Simulation summary

Crystal	Functional	Remark	Result	measured
I4/mmm Hf3Te2(001) on Pnma Sr3SiO(010)	r2SCAN+rVV10 with HSE06 band edges	this method failed a lab check: a barrier's change between two metals on one substrate	electron barrier 0.75 eV; hole barrier -0.07 eV	-
TaGe2 on a Ge(110) substrate	r2SCAN with HSE06 band edges	-	electron barrier 0.55 eV; hole barrier 0.10 eV	-
B2 HoMg(100) on sulvanite-type Cu3TaTe4(100)	r2SCAN+rVV10 with HSE06 band edges	this method failed a lab check: a barrier's change between two metals on one substrate; 4f levels left out	electron barrier 0.67 eV; hole barrier 0.96 eV	-
As(0001)–single-layer SnS2 interface	r2SCAN+rVV10 with HSE06 band edges	this method failed a lab check: a barrier's change between two contacts, against spectra	electron barrier 0.194 eV; hole barrier 2.27 eV	-
cubic PtAl(100) on orthorhombic Mg2SiO4(010)	r2SCAN+rVV10 with HSE06 band edges	this method failed a lab check: a barrier's change between two metals on one substrate	electron barrier 2.65 eV; hole barrier 4.13 eV	-
LaO0.91N0.39/4H-SiC	r2SCAN with hybrid band edges	a learned potential made the glass; this method failed a lab check: barrier for electrons	electron barrier -0.425 eV	-
Hf3Si2 on an InAs(100) substrate	r2SCAN with HSE06 band edges	this method failed a lab check: a barrier's change between two contacts on one III–V crystal; this method failed a lab check: a barrier's change between two nitrides or other such compounds on Si or Ge	electron barrier -0.38 eV; hole barrier 0.63 eV	-
P4/mmm PdHg(110) on I-42d CuInSe2(110)	r2SCAN+rVV10 with HSE06 band edges	this method failed a lab check: a barrier's change between two metals on one substrate	electron barrier -0.03 eV; hole barrier 0.77 eV	-
VFe on a β-Ga2O3(010) substrate	r2SCAN with HSE06 band edges	this method failed its lab check	electron barrier 0.71 eV; hole barrier 3.47 eV	-
Na on a Si(110) substrate	r2SCAN with HSE06 band edges	-	electron barrier 0.69 eV; hole barrier 0.43 eV	Na on Si: Schottky barrier for electrons 0.43 eV (300 K, n-type)
Zr on a Si(100) substrate	r2SCAN with HSE06 band edges	-	electron barrier -0.02 eV; hole barrier 1.14 eV	Zr on Si: Schottky barrier for electrons 0.55 eV (n-type Si, contact is silicide formed by reaction of the metal), Schottky barrier for holes 0.55 eV ((111) face, p-type, polycrystalline contact, photoresponse)
Ti on a ZnSe(110) substrate	r2SCAN with HSE06 band edges	this method failed a lab check: a barrier's change between two contacts on one III–V crystal; this method failed a lab check: a barrier's change between two nitrides or other such compounds on Si or Ge	electron barrier 0.46 eV; hole barrier 1.83 eV	-